First-principles data

Task: estimate the HSE result for Zr on Ga's site in ZnInGaO4 (R3m) (ordered model, charge +1) (remark: its small supercell probably lowers the symmetry).
Answer: separation between the zirconium atom and each of its 3 nearest oxygen atoms 1.98 angstrom, harmonic zirconium–oxygen stretch constant for the 3 closest oxygen atoms 14.3 eV/Å², 4th to 5th shortest Zr–O interatomic distance 2.06 angstrom and radial spring constant between zirconium and the 4th to 5th closest oxygen atoms 7.6 eV/Å²